compound; space group; functional; energy of formation [eV/atom]
CsTlCl2; Fm-3m; r2SCAN+rVV10; -1.75